Simulation summary

We ran rev-vdW-DF2 on HCl adsorbed on Cu(111) and found that its ΔZPVE on adsorption is 0 eV, its net charge of the adsorbed species by Bader analysis is -0.08 e, its change in work function due to adsorption of one adsorbate per 0.9 nm² is 0.42 eV and its ω_max of the adsorbate (harmonic) is 2438 1/cm.

When Al bearing 3 N(CH3)2 ligands, adsorbed on the mixed Al–Co-terminated (110) facet of CoAl is calculated with rev-vdW-DF2, the ΔZPVE on adsorption is 0 eV, the net charge of the adsorbed species by Bader analysis is -0.27 e, the change in work function due to adsorption of one adsorbate per 1.6 nm² is -0.68 eV and the ω_max of the adsorbate (harmonic) is 2998 1/cm.

We ran rev-vdW-DF2 on Mo(110) with adsorbed AlHCl2 (remark: some starts fell apart, so it may be short-lived) and found that its ΔZPVE on adsorption is 0.01 eV, its net charge of the adsorbed species by Bader analysis is -0.38 e, its change in work function due to adsorption of one adsorbate per 1.12 nm² is -0.13 eV and its ω_max of the adsorbate (harmonic) is 1320 1/cm.

We ran rev-vdW-DF2 on SiH3Cl on (131)-oriented C54 TiSi2 with a mixed Si/Ti terminating layer (crystal axes chosen so that a < b < c) (remark: some starts fell apart, so it may be short-lived) and found that its ΔZPVE on adsorption is -0.01 eV, its net charge of the adsorbed species by Bader analysis is -0.79 e, its change in work function due to adsorption of one adsorbate per 1.11 nm² is 0.30 eV and its ω_max of the adsorbate (harmonic) is 2136 1/cm.

We ran rev-vdW-DF2 on H2O adsorbed on Ni-terminated δ-Ni2Si(100) (axes b < a < c) and found that its ΔZPVE on adsorption is 0.08 eV, its net charge of the adsorbed species by Bader analysis is 0.06 e, its change in work function due to adsorption of one adsorbate per 1.05 nm² is -0.64 eV and its ω_max of the adsorbate (harmonic) is 3696 1/cm.

We ran rev-vdW-DF2 on AlCl adsorbed on Al/Rh-terminated RhAl(110) and found that its ΔZPVE on adsorption is 0.05 eV, its net charge of the adsorbed species by Bader analysis is 0.92 e, its change in work function due to adsorption of one adsorbate per 1.01 nm² is 0.31 eV and its ω_max of the adsorbate (harmonic) is 562 1/cm.

We ran rev-vdW-DF2 on Al(CH3)ClI adsorbed on the Al-terminated Al3Ti(110) surface (remark: some starts fell apart, so it may be short-lived) and found that its ΔZPVE on adsorption is 0 eV, its net charge of the adsorbed species by Bader analysis is -1.04 e, its change in work function due to adsorption of one adsorbate per 1.4 nm² is 0.36 eV and its ω_max of the adsorbate (harmonic) is 3007 1/cm.

When C2H4 adsorbate on the aluminum-terminated (001) face of θ-CuAl2 is calculated with rev-vdW-DF2, the ΔZPVE on adsorption is 0.03 eV, the net charge of the adsorbed species by Bader analysis is -1.36 e, the change in work function due to adsorption of one adsorbate per 1.46 nm² is -0.01 eV and the ω_max of the adsorbate (harmonic) is 2936 1/cm.

When CH2CHCHCCH2 adspecies on the Si-terminated (011) surface of PtSi (cell axes b < a < c) is calculated with rev-vdW-DF2, the ΔZPVE on adsorption is 0.08 eV, the net charge of the adsorbed species by Bader analysis is -1.18 e, the change in work function due to adsorption of one adsorbate per 1.58 nm² is -0.39 eV and the ω_max of the adsorbate (harmonic) is 3094 1/cm.

When CH2NH adsorbed on the Si-terminated TaSi2(10-12) surface is calculated with rev-vdW-DF2 (remark: the surface itself rearranges), the ΔZPVE on adsorption is 0.09 eV, the net charge of the adsorbed species by Bader analysis is -1.15 e, the change in work function due to adsorption of one adsorbate per 1.53 nm² is -0.28 eV and the ω_max of the adsorbate (harmonic) is 3353 1/cm.

When CH3C(CH3)NH adsorbed on the Co/Si termination of CoSi(100) is calculated with rev-vdW-DF2, the ΔZPVE on adsorption is 0.06 eV, the net charge of the adsorbed species by Bader analysis is -0.59 e, the change in work function due to adsorption of one adsorbate per 1.17 nm² is -0.59 eV and the ω_max of the adsorbate (harmonic) is 3292 1/cm.

We ran rev-vdW-DF2 on Si-terminated IrSi(011) with adsorbed cyclo[CH(SiCl3)CHCHCHCH] (axes b < a < c) and found that its ΔZPVE on adsorption is 0.03 eV, its net charge of the adsorbed species by Bader analysis is -1.15 e, its change in work function due to adsorption of one adsorbate per 1.57 nm² is 0.08 eV and its ω_max of the adsorbate (harmonic) is 3106 1/cm.